First-principles data

formula & functional & Hirshfeld stockholder charge on the first product's aluminum atom [e] & r(C–H) for the bond formed in the second product [angstrom] & Mayer bond order of the new C-H bond in the second product & Hirshfeld charge on C in the second product [e] \\
\hline
the gas-phase abstraction Al(CH3CH(CH3)O)(CH3)2 + CH3 → Al(CH3C(CH3)O)(CH3)2 + CH4 & ωB97X-D3(BJ) & 0.62 & 1.10 & 1.00 & -0.17 \\